LDA gives a neutral Nb interstitial in Nb10Si7 [P-31m] (34-atom cell, Nb-rich) (remark: doubtful: it includes the strain energy of another functional's geometry) an energy of formation of 2.12 eV. HSE06 gives the (001) surface of CaPtGe [P21/c] (10.5 Å film) a density of states within about 0.2 eV of the Fermi energy of 0.396 states/eV per atom. MS-PBEl predicts that Be substituting for Ga in B2 CoGa [Pm-3m] (1 in 16) (remark: doubtful: it includes the strain energy of another functional's geometry) has a substitutional energy of -0.17 eV. rev-vdW-DF2 gives the Te_Se defect (next to 3 Mo) in NbMo₃S₄Se₄ [Pmm2, No. 25] (1 out of 8) a density of states within about 0.4 eV of the Fermi energy of 0.339 states/eV per atom. LDA predicts that CaNi₂Cu₄ [I4/mmm, No. 139] (remark: doubtful: it includes the strain energy of another functional's geometry) has a formation energy from the elements of -0.06 eV per atom. MACE-MPA-0 (machine-learned potential) gives the (010) surface plane of PdNiGe₂ [P2₁/m, No. 11] (5.3 Å thick) an E_surf of 1.15 J m⁻². LAK predicts that Y₆Pd₄MgGa [I4/mmm, No. 139] (remark: doubtful: it includes the strain energy of another functional's geometry) has a formation energy from the elements of -0.66 eV per atom. PET-OMat-S (machine-learned potential) predicts that Pt₄Cu₅ [I4/mmm, No. 139] has a cell volume per atom of 13.6 Å^3/atom. r2SCAN predicts that the Va_U× defect in rock-salt uranium arsenide (32 atoms per supercell) (remark: doubtful) has a total spin magnetic moment of the cell of 36.4 μ_B. HISS predicts that the Va_Zr× defect (17-fold site) in Zr₅Sn₃C [P6₃/mcm, No. 193] (36 atoms per supercell) (remark: doubtful: the average over energy may be far from the value at the Fermi level itself, and can even change the other way) has a density of states within about 0.4 eV of the Fermi energy of 0.431 states/eV per atom. PBEsol predicts that In₃GaAs₂Sb₂ [Amm2, No. 38] has a shear modulus (VRH average) of 24.55 GPa, a Hill Young's modulus E_H of 63.31 GPa, a Poisson's ratio (Hill) of 0.289, an empirically estimated Vickers hardness of 3.707 GPa, an aggregate compressional wave velocity V_P of 3.844 km s⁻¹ and a polycrystalline transverse sound velocity of 2.093 km s⁻¹. PBEsol predicts that the In_Cr defect in Ba₂ZrCrO₆ [Fm3̄m, No. 225] (1 out of 4) has a density of states within about 0.4 eV of the Fermi energy of 0.264 states/eV per atom, a spin polarisation of the electronic states near the Fermi level of 99.75 %, a total spin magnetic moment of the cell of 5 μ_B and a maximum local spin moment of 1.465 μ_B.